Calculated properties

Task: estimate the DFT (r2SCAN) result for Lu2C3N6 (C2/m).
Answer: CBM effective mass 0.76 m₀